Simulation summary

reduced-density amorphous InGaZnO₄ (ρ = 5.53 g cm⁻³), O atom (bonded to 1 In, 1 Ga and 1 Zn; to 2 In, 1 Ga and 1 Zn without the defect; 2.94 Å from the defect) at an O vacancy holding two H (charge +2; as one H on metal and a hydroxyl; the missing O was bonded to 1 In and 2 Ga; nearest metals Ga at 1.7 Å, In at 2.2 Å, Ga at 2.5 Å, Zn at 3.0 Å and Ga at 3.5 Å) | HSE06 on r²SCAN geometries (remark: such values missed their lab check; a learned potential made the glass) | ¹⁷O quadrupolar coupling constant C_Q 4.40 MHz